First-principles data

W/Mo(100) (single adatom) by DFT-PBEsol → distance to the nearest Mo atom (at the easiest hop's saddle) 2.30 Å, height above the clean surface's outermost atom (at the easiest hop's saddle) 1.81 Å, Bader charge (at the easiest hop's saddle) -0.15 e, magnitude of its Hirshfeld spin moment (at the easiest hop's saddle) 0.00 μB
N₂H₄* + F* → NH₂NH* + HF* on Ir(111) by RPBE//rev-vdW-DF2 (remark: a lower minimum lies just before the saddle; the top lies below the separated reactants or products) → activation barrier from the separately adsorbed reactants -0.20 eV
gas-phase EI fragmentation pathway TiCl₃(OSiH₃) + e⁻ → [TiCl₃]⁺ + SiH₃O + 2e⁻ by r2SCAN-D4//ωB97X-D3(BJ) (remark: not checked against measurements) → thermochemical threshold energy at 0 K 13.50 eV
adsorbed Pt cluster of size n = 4 on Ag(111), minimum-energy configuration found, non-reacted with the surface by DFT-PBEsol (remark: the same calculation in r2SCAN+rVV10 missed its lab check; rests on an intact structure that is metastable against reacting with the surface; the program warned about an electronic state) → binding energy per atom against free atoms (positive if bound) 4.98 eV
missing O atom with H added, near the boundary of amorphous HfO₂ on amorphous In₃GaZn₂O₈, at a depth of 0.8 Å in amorphous HfO₂ from interface 1 by HISS (remark: one site in one model; the defect moves or rebonds away from this site; a lower structure may be missing; the passivant doesn't stay bonded at the defect; not checked against measurements) → binding energy (positive if bound) relative to a free H atom (Fermi level at the VBM of amorphous In3GaZn2O8) 5.01 eV, binding energy (positive if bound) relative to a free H atom (Fermi level at mid-gap of amorphous In3GaZn2O8) 3.41 eV, binding energy (positive if bound) relative to a free H atom (Fermi level at the CBM of amorphous In3GaZn2O8) 1.82 eV
dissociative electron attachment to gas-phase C₂H₅Br forming CH₃⁻ and CH₂Br, parent molecule: bromoethane by B2GP-PLYP-D3(BJ)//ωB97X-D3(BJ) (remark: not checked against measurements) → thermochemical threshold energy at 0 K 3.78 eV
ZnEt2 adsorbed on β-Si3N4(0001) with 6.0 NH2 and 6.0 NH per nm², coverage 0.67 per nm², intact by HSE06-D3//r2SCAN+rVV10 (remark: not checked against measurements) → adsorption energy (negative if bound) -0.77 eV
zinc-blende boron monophosphide, point defect Cr(B), net charge: +1, number of unpaired electrons: 2 by HSE06 (partly with r2SCAN force constants) + T-matrix (remark: not checked against measurements; leaves out scattering by the defect's spin or reorientation; from a small supercell, whose images affect the defect strongly) → resonant phonon-scattering frequency 3.7 THz
InGaZnO₄ in the amorphous state, O atom (bonded to 2 Ga and 1 Zn at 1.82 to 1.99 Å), melt-quench model no. 1, without defects by HSE06 on r2SCAN geometries (remark: such values missed their lab check; a learned potential made the glass) → quadrupole coupling C_Q of ¹⁷O 5.55 MHz
amorphous In-Ga-Zn oxide (In:Ga:Zn = 10:1:1), O atom (neighbours In at 2.01 Å (which has 6 O), In at 2.05 Å (6 O), In at 2.22 Å (5 O)), defect-free, quenched sample 4, 1 eV broadening, energy scale calibrated to ZnO's measured peak by r2SCAN with a full core hole (remark: such values missed their lab check; a learned potential made the glass) → onset of the O K-edge absorption (where the cross-section reaches 0.25 Mb) 531.19 eV, centroid of the O K-edge absorption (over 528 to 548 eV) 538.29 eV, peak energy of the O K-edge absorption (1st of 4 peaks) 533.0 eV, peak energy of the O K-edge absorption (2nd of 4 peaks) 536.1 eV, peak energy of the O K-edge absorption (3rd of 4 peaks) 538.8 eV, peak energy of the O K-edge absorption (4th of 4 peaks) 546.5 eV
the gas-phase dissociative ionization e⁻ + W(CO)3 → W(CO)2 + CO⁺ + 2 e⁻ by r2SCAN-D4//ωB97X-D3(BJ) (remark: not checked against measurements) → thermochemical threshold energy at 0 K 16.89 eV
isolated neutral As–Cd diatomic system, lowest electronic state found, relative to the separated-atom limit by scalar-relativistic ωB97M-V (remark: not checked against measurements) → interaction energy (0.7 Å apart) 756.1 eV, interaction energy (0.8 Å apart) 468.0 eV, interaction energy (0.9 Å apart) 291.0 eV, interaction energy (1 Å apart) 179.7 eV, interaction energy (1.1 Å apart) 112.3 eV, interaction energy (1.2 Å apart) 71.16 eV
4H-carborundum, point defect As(C), 4H, hexagonal carbon site, +1 charge state, defect density 1e20 cm⁻³, electron-phonon scattering neglected, isotropic average by r2SCAN + T-matrix and Boltzmann transport (remark: this method missed its lab check on dopants that give free carriers; the defect's scattering is probably a little low) → lattice thermal conductivity at 300 K (with only the defect's force-constant change) 327 W/(m K)
the reaction C2* → 2 C* on Co/Si-terminated CoSi(100) by harmonic transition-state theory on RPBE//rev-vdW-DF2 (remark: the surface itself rearranges) → log10 of the forward rate constant in s⁻¹ (200 °C) -13.2, log10 of the forward rate constant in s⁻¹ (300 °C) -8.6, log10 of the forward rate constant in s⁻¹ (400 °C) -5.4, log10 of the backward rate constant in s⁻¹ (300 °C, per site at unit coverages) 5.9
hexagonal gallium mononitride, point defect Ruᵢ by r2SCAN with HSE06 band edges + a polaron self-interaction correction (remark: a lower state may be missing; less sure for a partly filled d or f shell; a charge may not be stable; the host's gap may be too narrow) → transition level above valence band (+2/+1) 2.43 eV, transition level below conduction band (+2/+1) 0.78 eV, transition level above valence band (+1/0) 2.58 eV, transition level below conduction band (+1/0) 0.64 eV
one Cl atom on free-standing graphene with a single C vacancy by RPBE-D3(0) on r2SCAN+rVV10 geometries (remark: r2SCAN+rVV10 missed the one such barrier measured; the atom probably desorbs more easily than it passes; partly strain, at r2SCAN+rVV10's lattice constant) → barrier to pass through the sheet from where it lands 4.61 eV